compound; case; functional; remark; enthalpy at 298 K relative to the separated reactants [kJ/mol]
reactant complex of the gas-phase reaction Al(CH3CH(CH3)O)(CH3)2 + Si(O)(OSiH3)3 → Al(CH3CH(CH2)O)(CH3)2 + Si(OH)(OSiH3)3; "doublet; second reactant: a molecular model of a non-bridging oxygen, which is an Si-O radical; surface modeled: silica"; PW6B95-D3(BJ)//ωB97X-D3(BJ); not checked against measurements; -286.2